B3FeZr2 (P63/mmc); r²SCAN; formation energy: 0.00 eV/atom
AsKZn (P213); r²SCAN+rVV10; formation energy: -0.50 eV/atom
CoFr2O3 (C2/m); r²SCAN+U; formation energy: -1.30 eV/atom
As2CoO7 (C2); r²SCAN+U; formation energy: -1.11 eV/atom
Fe3Li2O8Sb (Cc); r²SCAN+U; formation energy: -1.82 eV/atom
Bi2Ge2PoTe4 (P3m1); vdW-DF-cx; formation energy: -0.14 eV/atom
O6Ru2Sr (P-31m); GGA-PBE; formation energy: -1.48 eV/atom
As2FeKNi (P4/nmm); r²SCAN; formation energy: -0.40 eV/atom
IrPt2Sc (P4/mmm); r²SCAN; formation energy: -0.93 eV/atom
CeF6NaTl2 (Fm-3m); r²SCAN+U; formation energy: -3.06 eV/atom
HHfIr (Cmcm); r²SCAN; formation energy: -0.65 eV/atom
CCl6NSb (Cmc21); r²SCAN+D4; formation energy: -0.51 eV/atom
BaMn2O5Y (P4/mmm); GGA-PBE; formation energy: -2.42 eV/atom
B6GdTa2 (P63/mmc); r²SCAN; formation energy: -0.66 eV/atom
BaSrSiO4 (P3m1); r²SCAN; formation energy: -3.22 eV/atom
ordered ZrHg0.2Zn0.8 (R-3m); r²SCAN; formation energy: -0.28 eV/atom